First-principles data

Calculations on MgGeZn2SO3 (space group Pmm2) with r²SCAN+rVV10 (remark: doubtful: the cell and its end members may not have kept one structure) yield a MgGeZn2O4–MgGeZn2S4 mixing energy (Pmm2 endmembers as reference) of 35.16 meV per atom.
Calculations on MgGeZn2S2O2 (space group Pmm2) with r2SCAN (remark: doubtful: the cell and its end members may not have kept one structure) yield a MgGeZn2O4–MgGeZn2S4 mixing energy (Pmm2 endmembers as reference) of 46.56 meV per atom.